Within BLYP, tetragonal Mn$_7$Ga (#139) is found to have a magnetic moment of 0.31 μ_B/atom.
Within AM05, Ni3Fe (Pmmn) (-3% biaxial strain in the (001) plane) is found to have a magnetic moment of 1.11 μ_B/atom. Experiment gives unstrained Ni3Fe (Cu3Au type, Pm-3m) a saturation moment per atom of 1.2 μB (ordered, approximate).
Within r2SCAN, monoclinic BaV$_3$O$_8$ (#12) ((001) biaxial strain, ε = +1%) is found to have a magnetic moment of 0.08 μ_B/atom.
L12 CrPt3 (Pm-3m) was studied in MN15-L, where its magnetic moment equals 0.77 μ_B/atom. In the lab, CrPt3 (Pm-3m) shows a saturation moment per atom of 0.545 μB (Cu3Au type, 0 K, ordered state).
B2 MnPd ((111) biaxial strain, ε = -3%) was studied in r²SCAN+SOC (remark: not the ground state), where its magnetic moment equals 2.26 μ_B/atom.
monoclinic CoFe (#12) ((001) plane strained biaxially by +3%, remaining dimensions unchanged) was studied in PBEsol (remark: doubtful), where its magnetic moment equals 0.95 μ_B/atom. When unstrained CoFe (Pm-3m) is measured, the saturation moment per atom is 2.4 μB (nearly complete atomic order).
Within PBEsol+SOC, trigonal CoNi$_2$In$_3$ (#164) is found to have a magnetic moment of 0.11 μ_B/atom.
wolframite-type NiMoO4 (P2/c) was studied in PBEsol+U, where its magnetic moment equals 0.33 μ_B/atom.